First-principles data

Measurements on SiO2 (amorphous) find an ionisation energy of 9.4 eV. α-quartz SiO$_{2}$(0001) (P3$_{1}$21) (9.2-Å-thick slab) was studied in PBE, where its ionization potential equals 8.36 eV.
Within SevenNet-0 (machine-learned potential), the (100) surface of TiGeSb (P4/nmm) (7.4 Å film) is found to have a surface energy of 0.98 J/m².
Al$_{6}$As$_{5}$P(0 1 0) (Cm) (18.1-Å-thick slab) was studied in PBE, where its calculated E$_{g}$^dir equals 1.526 eV.
A neutral Al vacancy (next to 10 Al and 2 Ti) in TiAl3 (Cmmm) (36-atom cell, Ti-rich) was studied in rev-vdW-DF2 (remark: doubtful: it includes the strain energy of another functional's geometry), where its defect formation energy equals 0.19 eV.
Within PBEsol, In$_{2}$AsSb (R3m) is found to have an average volume per atom of 31.4 A^3/atom.
GeTiO$_{3}$ (R-3) was studied in rev-vdW-DF2, where its unit cell dimension a equals 5.011 Å, its c-axis length equals 19.50 Å, its mass density equals 3.958 g/cm^3, its ⟨d$_{NN}$⟩ equals 1.929 Å and its Ge–neighbour distance averaged over the 3 closest atoms equals 1.975 Å.
Within PBE0, Y$_{2}$TaNbO$_{7}$N (P1) (dopants close together) is found to have a calculated largest spacing between adjacent energy levels near the Fermi level of 3.959 eV and a calculated occupied-unoccupied gap of 3.959 eV.
Experimentally, bulk HfO2 (phase not stated) has a band gap of 5.78 eV. Within HSE06@PBE, anatase HfO$_{2}$(0 0 1) (7.8-Å-thick slab) is found to have a calculated E$_{g}$ of 5.51 eV.
CaMgF$_{4}$ (P4/mmm) was studied in PBE, where its static ε$_{r}$ equals 14.4.
A neutral gallium vacancy in beta-GaS (32-site supercell, μ_Ga at the Ga-rich limit) was studied in PBE+D3(BJ) (remark: doubtful), where its defect formation energy equals 3.54 eV.
Within PET-OMAD-S (machine-learned potential), Ag$_{2}$CuSn (P2$_{1}$/m) is found to have a bulk elastic modulus of 100 GPa.
Within PBE, PbGe3SSeTe2 (Pmm2) is found to have a Ge–neighbour distance averaged over the 6 closest atoms of 2.989 Å.